Within Quantum ESPRESSO (PBE, charged gate), CN|Ge4Si1|F at −3% strain with 18×10¹² electrons per cm² is found to have a Stark shift ΔEg of 58 meV, a Vg of -1.98 V and a gate-stack CET of 1.77 nm.